Formula; Space group; System; Theory; Remark; Dissociative adsorption energy of H2O with fragments on neighboring sites, relaxed and evaluated with a machine-learned potential [eV]
AlCo4Fe6Mn; Pmm2, #25; (001)-oriented surface; PET-MAD, on structures that it relaxed and DFT didn't; on the second side of (001), O next to Al and Mn, H to Mn; -1.99